DFT results

[DFT (r2SCAN)] Rh₃PtRu₈ (P1̄), middle pair: shortest Pt–Pt distance = 3.781 Å